Computed values

Formula & Symmetry & Functional & Shear modulus [GPa] & E [GPa] & ν & ρ_calc [g cm⁻³] & Bulk modulus −V(∂P/∂V) [GPa] & Universal elastic anisotropy (A_U) & experimental value \\
\hline
RhGaGe & Ima2 & r²SCAN & 55.0 & 147 & 0.33 & 8.68 & 146 & 0.28 & - \\
TlV5S8 & Cm & r²SCAN & 40.7 & 101 & 0.25 & 4.63 & 65.3 & 0.35 & TlV5S8 (C2): density 4.9 g/cm³ (measured density) \\